Simulation summary

Mo(110) (clean surface), MoCl5 adsorbed on a full inhibitor layer of diethyl sulfide (bound by Et2S → C2H5S* + C2H5*; 2.6 per nm²), 1.54 nm² supercell, gas pressure 10 Pa by transition-state theory on optB88-vdW//r²SCAN+rVV10 (remark: not checked against measurements; the inhibitors move aside, over an unknown barrier; with estimated vibrations) → common logarithm of the fraction of sites occupied by the intact molecule at equilibrium at 400 °C, disregarding reactions 0.0
a-HfO₂ (6.7 OH/nm²), trichloro(cyclopentadienyl)hafnium adsorbed on a full inhibitor layer of (dimethylamino)trimethylsilane (bound by SiMe3(NMe2) + H* → SiC3H9* + C2H7N; 2.5 per nm²), less one molecule per cell,, 1.19 nm² supercell, gas pressure 10 Pa by transition-state theory on r²SCAN+rVV10 (remark: not checked against measurements; one patch of a glass that a learned potential made; with estimated vibrations) → common logarithm of the fraction of sites occupied by the intact molecule at equilibrium at 250 °C, disregarding reactions -3.2
methylated a-SiO₂ representing SiOCH, with surface densities of 2.8 nm⁻² for Si-CH₃ and 1.4 nm⁻² for OH, bis(ethylcyclopentadienyl)ruthenium adsorbed on a full inhibitor layer of acetic acid (bound by AcOH + OH* → C2H3O2* + H2O; 0.7 per nm²), 1.45 nm² supercell, gas pressure 10 Pa by transition-state theory on ωB97M-V//r²SCAN+rVV10 (remark: not checked against measurements; one patch of a glass that a learned potential made; the slab may have a lower form; with estimated vibrations) → common logarithm of the fraction of sites occupied by the intact molecule at equilibrium at 250 °C, disregarding reactions -7.6
bare Ru(0001), Hf(NO3)4 adsorbed on a full inhibitor layer of butanethiol (bound by BuSH → C4H9S* + ½ H2; 5.7 per nm²), 1.57 nm² cell, gas at 10 Pa by transition-state theory on optB88-vdW//r²SCAN+rVV10 (remark: not checked against measurements; the adsorbed precursor is ionized, so this holds only at about one per cell; with estimated vibrations) → common logarithm of the fraction of sites occupied by the intact molecule at equilibrium at 250 °C, disregarding reactions -4.8
Cu(111) (clean surface), H2O adsorbed on a full inhibitor layer of benzotriazole (bound by benzotriazole → C6H4N3* + ½ H2; 4.7 per nm²), 1.48 nm² supercell, gas pressure 10 Pa by transition-state theory on rev-vdW-DF2//r²SCAN+rVV10 (remark: r2SCAN+rVV10 missed its lab check on layers' densities and losses; includes a rearrangement of the surface) → common logarithm of the fraction of sites occupied by the intact molecule at equilibrium at 250 °C, disregarding reactions -9.7
amorphous Si3N4 with 4.3 NH2 and 4.3 NH per nm², carrying the product of N-H* + RuCp2 → N-Ru(C5H5)* + CpH, H2 adsorbed, 1.16 nm² supercell, gas pressure 10 Pa by transition-state theory on rev-vdW-DF2//r²SCAN+rVV10 (remark: not checked against measurements; one patch of a glass that a learned potential made; the reference surface relaxed to a lower form; the slab has a lower form) → common logarithm of the fraction of sites occupied by the intact molecule at equilibrium at 250 °C, disregarding reactions -8.3
W(110) (clean surface), trichloro(cyclopentadienyl)hafnium adsorbed on a full inhibitor layer of acetylacetone (enol) (bound by Hacac → C5H7O2* + ½ H2; 2.7 per nm²), less one molecule per cell,, 1.48 nm² supercell, gas pressure 10 Pa by transition-state theory on optB88-vdW//r²SCAN+rVV10 (remark: not checked against measurements; with estimated vibrations) → common logarithm of the fraction of sites occupied by the intact molecule at equilibrium at 250 °C, disregarding reactions 0.0
clean Si₀.₅Ge₀.₅(100)-p(2×2) with buckled dimers, SiHCl3 adsorbed, 1.22 nm² supercell, gas pressure 10 Pa by transition-state theory on optB88-vdW//r²SCAN+rVV10 (remark: not checked against measurements; one random arrangement of the alloy) → common logarithm of the fraction of sites occupied by the intact molecule at equilibrium at 250 °C, disregarding reactions -7.8
a-Al₂O₃ (7.2 OH/nm²), Mo(CO)6 adsorbed on a full inhibitor layer of HCOOH (bound by HCOOH + OH* → CHO2* + H2O; 4.5 per nm²), 1.11 nm² supercell, gas pressure 10 Pa by transition-state theory on optB88-vdW//r²SCAN+rVV10 (remark: not checked against measurements; one patch of a glass that a learned potential made; the slab has a lower form; with estimated vibrations) → common logarithm of the fraction of sites occupied by the intact molecule at equilibrium at 250 °C, disregarding reactions -6.1
clean TiN(100), tetrakis(dimethylamido)hafnium adsorbed on a full inhibitor layer of aniline (bound by aniline → C6H6N* + ½ H2; 4.5 per nm²), 1.78 nm² supercell, gas pressure 10 Pa by transition-state theory on optB88-vdW//r²SCAN+rVV10 (remark: not checked against measurements; its electronic state is in doubt; with estimated vibrations) → common logarithm of the fraction of sites occupied by the intact molecule at equilibrium at 250 °C, disregarding reactions -7.8
a-TiO₂ (4.1 OH/nm²), tricarbonyl(trimethylenemethane)ruthenium adsorbed on a full inhibitor layer of acetic acid (bound by AcOH + OH* → C2H3O2* + H2O; 4.1 per nm²), less one molecule per cell,, 1.46 nm² supercell, gas pressure 10 Pa by transition-state theory on HSE06-D3(BJ)//r²SCAN+rVV10 (remark: not checked against measurements; one patch of a glass that a learned potential made; with estimated vibrations) → common logarithm of the fraction of sites occupied by the intact molecule at equilibrium at 250 °C, disregarding reactions -5.6
amorphous Ta2O5 with 4.7 OH per nm², MoCl5 adsorbed on a full inhibitor layer of acetic acid (bound by AcOH + OH* → C2H3O2* + H2O; 3.9 per nm²), 1.27 nm² cell, gas at 10 Pa by transition-state theory on HSE06-D3(BJ)//r²SCAN+rVV10 (remark: not checked against measurements; one patch of a glass that a learned potential made; the slab has a lower form; with estimated vibrations) → common logarithm of the fraction of sites occupied by the intact molecule at equilibrium at 400 °C, disregarding reactions -2.4
Cu₂O(100) with a bridging OH density of 5.6 nm⁻², as a model of the native oxide on Cu, bis(cyclopentadienyl)dimethylhafnium adsorbed, 1.43 nm² supercell, gas pressure 10 Pa by transition-state theory on rev-vdW-DF2//r²SCAN+rVV10 (remark: not checked against measurements) → common logarithm of the fraction of sites occupied by the intact molecule at equilibrium at 250 °C, disregarding reactions -7.2
hydroxylated m-ZrO₂(1̄11) surface (4.5 bridging OH/nm²), H2 adsorbed on a full inhibitor layer of (dimethylamino)trimethylsilane (bound by SiMe3(NMe2) + H* → SiC3H9* + C2H7N; 3.0 per nm²), 1.33 nm² supercell, gas pressure 10 Pa by transition-state theory on rev-vdW-DF2//r²SCAN+rVV10 (remark: r2SCAN+rVV10 missed its lab check on layers' densities and losses) → common logarithm of the fraction of sites occupied by the intact molecule at equilibrium at 250 °C, disregarding reactions -6.1